Calculated properties

[HSE06 on r2SCAN geometries] amorphous multicomponent oxide with In, Ga and Zn cations in a mole ratio of 2:1:3, In atom (bonded to 6 O; 3.69 Å from the defect) at interstitial H (charge -1; as H on metal; nearest metals Zn at 1.5 Å, Zn at 1.8 Å, Zn at 1.9 Å, Zn at 2.9 Å and Zn at 3.4 Å) (remark: such values missed their lab check, which had only other elements; a learned potential made the glass; usually not the lowest form at this charge; includes a lasting rearrangement of the glass): ¹¹⁵In C_Q = 258 MHz
[r2SCAN] amorphous multicomponent oxide with In, Ga and Zn cations in a mole ratio of 3:1:1, In atom (bonded to 6 O; 3.66 Å from the defect) at an O vacancy (charge 0; the missing O was bonded to 2 In and 1 Ga; nearest metals In at 1.4 Å, Ga at 1.8 Å, In at 2.9 Å, In at 3.3 Å and Zn at 3.5 Å) (remark: not checked against measurements; a learned potential made the glass; includes a lasting rearrangement of the glass; with the core hole its sign may differ): In 1s XPS binding energy shift (initial-state approximation) referenced to the mean of all In sites in the defect-free film = -0.36 eV, In 1s BE shift (initial state only, same atom, defective minus pristine) = -0.04 eV
[PBEsol on r2SCAN geometries] titanium carbide (TiC) (#225), Pd diffusion via vacancies, substitutional on the C site, paired with V_C (remark: not checked against measurements; activation energies built on it missed their lab check): migration barrier in all three dimensions = 2.66 eV, energy of the highest solute–vacancy exchange transition state above the lowest-energy solute–vacancy pair = 0.82 eV
[transition-state theory on PBEsol] Au adatom on Ir(110) (remark: the same calculation in r2SCAN+rVV10 missed its lab check on barriers): single-path hopping rate in the second most favorable direction at 25 °C = 7.9e-06 s⁻¹, single-path hopping rate in the second most favorable direction at 100 °C = 0.026 s⁻¹, single-path hopping rate in the second most favorable direction at 250 °C = 260 s⁻¹, single-path hopping rate in the second most favorable direction at 400 °C = 43000 s⁻¹
[RPBE on rescaled r2SCAN geometries] Os2Al3 (#139), substrate-free layer, 1.76 nm thick, parallel to the (110) plane, number of atomic layers: 8, T: 300 K, transport axis: [1-10] (remark: not checked against measurements): ballistic-limit G/W (chemical potential shift Δμ = -0.2 eV) = 13.7 G₀/nm, ballistic-limit G/W (chemical potential shift Δμ = -0.1 eV) = 14.0 G₀/nm, ballistic-limit G/W (chemical potential shift Δμ = +0.1 eV) = 9.29 G₀/nm, ballistic-limit G/W (chemical potential shift Δμ = +0.2 eV) = 7.66 G₀/nm
[r2SCAN] beta-silicon nitride, Ga substituting for Si (Ga_{Si}), charge-neutral, 1 unpaired spin (remark: sensitive to a small gap between the defect's levels): Ga–N bond-stretching force constant (3 nearest N neighbours) = 13.7 eV/Å², bond-stretching force constant k between Ga and its 4th closest N atom = 9.9 eV/Å²
[PBEsol on rescaled r2SCAN geometries] osmium (Os) (#194), substrate-free layer, 0.65 nm thick, parallel to the (0001) plane, 3 layers of atoms, upper face decorated with ordered oxygen adatoms at an areal density of 7.7 nm⁻² (remark: this method missed its lab check on elements' work functions): electron work function W, mean of the top and bottom sides = 5.44 eV
[ωB97M-V//ωB97X-D3(BJ)] gas-phase oxidative addition Ru(C2H5)Cp(CO) + HF → RuH(C2H5)CpF(CO) (remark: this method missed its lab check on activation energies; part of the path wasn't followed, so the barrier may be higher): activation enthalpy ΔH‡ at 298 K for the singlet pathway from isolated reactants = 86.3 kJ/mol